Simulation summary

r2SCAN50 run on RbAg3Se2 [#164] finished: theoretical Eg^dir = 5.283 eV
WC run on MgCdSi2P4 [#82], biaxially strained by +2.4% in the (001) plane finished: theoretical Eg^dir = 1.177 eV